When PtSi₂ (No. 58) is calculated with r²SCAN+D3(BJ)+SOC, the density of states within about 0.2 eV of the Fermi level is 0.299 states/eV per atom.